First-principles data

We ran DFT-PBE on the rhombohedral AlInMgO4 (11-20) surface (space group #160) (thickness t = 8.3 Å) and found that its CBM depth below vacuum is 3.91 eV.
When the monoclinic GeSiO4 (001) surface (space group #4) (thickness t = 7.1 Å) is calculated with DFT-PBE, the CBM depth below vacuum is 5.35 eV.
When the B1 lithium hydride (110) surface (thickness t = 7.0 Å) is calculated with HSE03, the CBM depth below vacuum is 0.98 eV.
We ran DFT-PBEsol on a sheet of SnPtSe3S (remark: doubtful) and found that its CBM depth below vacuum is 4.63 eV.
When the ferroelectric orthorhombic zirconia (100) surface (thickness t = 7.9 Å) is calculated with DFT-PBE, the CBM depth below vacuum is 3.64 eV. Measurements on ZrO2 (phase not stated) find an electron affinity of 2.5 eV.
We ran DFT-PBE on the tetragonal lanthanum copper oxyselenide (100) surface (space group #129) (thickness t = 6.1 Å) and found that its CBM depth below vacuum is 2.31 eV.
When the (11-20) surface of Mg2CdZnO4 (space group P3m1) (6.6 Å film) is calculated with DFT-r2SCAN, the CBM depth below vacuum is 3.67 eV.
We ran PBE0@PBE on the (0001) surface of low quartz (silica) (thickness t = 7.3 Å) and found that its CBM depth below vacuum is 3.97 eV. As measured, SiO2 (phase not stated) has an electron affinity of 0.9 eV.